crystal & space group & case & theory & remark & electron effective mass m* [m_e] \\
\hline
C2H12N12O4 & C2/c, #15 & - & r2SCAN+D4 & - & 7.12 \\
ordered In0.75Ga0.25P & Amm2, #38 & (001) plane strained biaxially by +2.25% & DFT-r2SCAN & - & 0.08 \\
titanium orthosilicate (TiSiO4) & I-4m2, #119 & - & LAK & doubtful & 1.19 \\
C30H36Br2N2O4 & P-1, #2 & P = 1 GPa & optB88-vdW & - & 3.19 \\